First-principles data

adsorbed Hf(CH3NCH2) on the silicon-terminated (210) surface of HfSi (indexed with b < c < a)
functional: rev-vdW-DF2
intramolecular Hf–N bond length of the adsorbed species: 1.99 Å
length of the longest C-N bond within the adsorbed species: 1.46 Å